Task: estimate the TASK result for N on C's site with added H near the interface of SiO2 on 4H-SiC(11-20) (2.4 Å into the 4H-SiC from interface 1) (remark: one site in one model; shallow levels aren't counted; the passivant doesn't stay bonded at the defect).
Answer: stable charge across the gap of 4H-SiC 0.00 e